First-principles data

| compound | symmetry | functional | formation energy [eV per atom] |
|---|---|---|---|
| Al4AsP3 | P-43m, No. 215 | DFT (PBEsol) | -0.54 |
| Ti5NbN6 | P-3m1 | PET-OMat-S (machine-learned potential) | -1.64 |